When the (11-20) surface plane of KInSbH (space group R3m) (d_slab = 9.1 Å) is calculated with MS-PBEl, the ionization energy is 3.97 eV.
When GdCuO₃ (space group Pnma) is calculated with DFT-PBEsol, the bulk modulus is 128 GPa.
We ran DFT (LDA) on the (010) surface plane of BaSiTe₃ (space group P-1) (d_slab = 7.7 Å) and found that its electron affinity is 4.04 eV.
We ran BLYP on a (11-20)-oriented slab of BaAg₂Al (≈11-Å-thick layer, indices in the ordered crystal's lattice basis) and found that its density of states within about 0.2 eV of the Fermi level is 0.738 states/eV per atom.
When a neutral missing Pt atom (VPt) (site 4 of 4) in Pt₉Zn₂Sn (space group P4/mmm) (calculated in a cell of 24 atoms) is calculated with DFT-r2SCAN, the mean outward shift of the defect site's first shell of neighbours is -0.039 Å and the largest shift of a host atom is 0.146 Å.
We ran DFT-r2SCAN on a substitutional Ti impurity at the Sr site (TiSr) in SrSiO₃ (space group Pm-3m) (1 of 8 replaced) (remark: doubtful) and found that its substitution energy is 3.49 eV.
When Lu₂Sc₄Al₂N (space group I4/mmm) is calculated with DFT-r2SCAN, the density of states within about 0.4 eV of the Fermi level is 0.816 states/eV per atom, the shear modulus (Hill average) is 53.97 GPa, the Young's modulus (Hill average) is 132.1 GPa, the energy of mixing from Sc6Al2N and Lu6Al2N in the Fm-3m structure is 5.151 meV/atom, the Poisson's ratio (Hill average) is 0.224 and the longitudinal speed of sound in a polycrystal is 5.283 km/s.
When a two-dimensional structure of InS is calculated with DFT-r2SCAN, the hole mass (harmonic mean over directions) is 4.092 m_e.
When a (100) film of HfGe2BiO8 (about 10 Å thick, with S for the outermost O) is calculated with DFT-PBEsol, the work function is 6.18 eV.
We ran DFT-PBEsol on a neutral missing Pd atom (VPd) (13-fold site) in La₂Rh₂Pd₄B (space group P4/mmm) (calculated in a cell of 36 atoms) and found that its density of states within about 0.4 eV of the Fermi level is 0.210 states/eV per atom.
When PdPtNi₂SiGe (space group P2₁/m) is calculated with DFT-r2SCAN, the volume is 13.1 Å³/atom.
When CaAg₄ZnGa₂ (space group R-3m) is calculated with HISS, the density of states within about 0.2 eV of the Fermi level is 0.273 states/eV per atom.
When a substitutional Cl impurity at the O site (ClO) in Ba₂ScBiO₆ (space group R-3) (1 of 18 replaced) is calculated with DFT-r2SCAN, the net spin moment of the cell is 1 μB and the largest spin moment on one atom is 0.169 μB.
When a two-dimensional structure of Sn₄Ge₄Se₅Te₃ (space group Pm) (layer count 2) is calculated with DFT-HSE06 (remark: doubtful), the ionization energy is 4.34 eV.
When the (110) surface plane of TiMoN (space group I4₁md) (d_slab = 7.4 Å) is calculated with r²SCAN+rVV10, the density of states within about 0.2 eV of the Fermi level is 0.783 states/eV per atom.
We ran DFT-HSE06 on the (10-10) surface of Ru3Ir (space group P63/mmc) (9.3 Å film) (remark: doubtful) and found that its density of states within about 0.2 eV of the Fermi level is 0.862 states/eV per atom.
When the (11-20) surface plane of Cr₂InCl₆ (space group P-31m) (d_slab = 12.4 Å) is calculated with DFT-r2SCAN, the net magnetic moment is 0.78 μB/atom.
We ran r²SCAN+D3(BJ)-ATM on a substitutional S impurity at the O site (SO) (next to 1 Hf, 2 La and 1 Sr) in SrLa₂HfO₆ (space group R3) (1 of 18 replaced) and found that its calculated widest gap near the Fermi level is 4.041 eV and its calculated gap between filled and empty levels is 4.041 eV.
When SrTiF₆ (space group Fm-3m) is calculated with PET-MAD-S 1.6 (machine-learned potential), the shear modulus (Hill average) is 16.95 GPa, the Young's modulus (Hill average) is 46.25 GPa, the elastic constant C11 is 143.2 GPa, the elastic constant C12 is 13.55 GPa, the elastic constant C44 is 3.62 GPa and the Poisson's ratio (Hill average) is 0.364.
When a neutral F interstitial in Ge3Si3N8 (space group P-6) (28-atom cell, from the pure elements) is calculated with LAK (remark: doubtful: it includes the strain energy of another functional's geometry), the formation energy is -0.55 eV.
We ran DFT-r2SCAN on the (11-20) surface of Ti4N3 (space group R-3m) (7.4 Å film) and found that its calculated band gap is 0.00 eV.
When a substitutional Pb impurity at the Mn site (PbMn) in Cu3Au-type MnPt₃ (1 of 8 replaced) is calculated with DFT-r2SCAN (remark: doubtful), the density of states within about 0.4 eV of the Fermi level is 0.683 states/eV per atom.
When AuCu (space group Pmma) is calculated with DFT-PBEsol, the density of states within about 0.4 eV of the Fermi level is 0.284 states/eV per atom.
When a substitutional Pt impurity at the Ni site (PtNi) in NbIrNiZn (space group I-4m2) (1 of 8 replaced) is calculated with DFT-HSE06 (remark: doubtful: it includes the strain energy of another functional's geometry), the substitution energy is -0.81 eV.